DFT results

1. Ta3GeC [Cmcm, no. 63]: DFT (r2SCAN) mean atomic volume 15 Å^3/atom
2. BiHg8Cd7O16 [C2/m, no. 12], (20-1) slab: DFT (r2SCAN) surface energy per unit area 0.4 J/m2
3. C40 tantalum disilicide [P6_422, no. 181], (11-21) slab: DFT (r2SCAN) Ead of H using r²SCAN -0.33 eV, ΔE_OH* (r2SCAN) -1.685 eV, r²SCAN adsorption energy difference ΔE_H − ΔE_OH 1.36 eV
4. Cu16Mo7O28(SeO4) [I222, no. 23]: r2SCANh net magnetization 0.0 μB/atom
5. KBa2O [Cmme, no. 67], spin polarisation off: r2SCAN+rVV10 mass density 2.51 g/cm3, cohesion energy 3.45 eV per atom, D(EF) 0.671 per eV per atom
6. ordered Ge0.5Si0.5O2 [P3_121, no. 152]: DFT (r2SCAN) (remark: without LO-TO splitting) highest optical phonon frequency at Γ 1113 cm⁻¹
7. α-BaZn2As2 [Pnma, no. 62]: DFT (r2SCAN) net magnetization 0.0 μB/atom
8. Sc8TiN6 [R-3, no. 148]: r2SCAN+rVV10 compression modulus 136 GPa
9. cubic perovskite lanthanum aluminium oxide, neutral O vacancy: r2SCAN with the RPA's correction oxygen vacancy energy E_vac with the random-phase approximation (RPA) correction 6.94 eV
10. Sb4SiSe8 [F-43m, no. 216]: r2SCAN+rVV10 compression modulus 37 GPa
11. Mg7MnMo16O32 [I-42m, no. 121]: r2SCAN+U mass density 5.55 g/cm3, decomposition energy (negative if stable) 0 meV atom⁻¹
12. LaMnFeGe2 [I-4m2, no. 119]: DFT (r2SCAN) computed Eg 0.0 eV